Simulation summary

Mn2FePtZn4 (Pmmm, #47), [100] axis strained by +2%, remaining dimensions unchanged by DFT-PBE → DOS within ~0.2 eV of E_F 0.581 states/eV per atom, spin polarization near E_F -52.44 %, largest local spin magnetic moment μ_spin 3.610 μB
HfTiSiGe (Pmm2, #25), at 8 gigapascals by SCAN → DOS within ~0.2 eV of E_F 0.469 states/eV per atom